Computed values

At the PET-OMAD-S (machine-learned potential) level, Li4Mg4Bi3As (space group P-43m) shows an energy of formation of -0.5 eV/atom.
According to LDA, a neutral S vacancy (2-fold site) in In5As3S3 (space group Pm) (33-atom cell) has a calculated gap between filled and empty levels of 0.072 eV.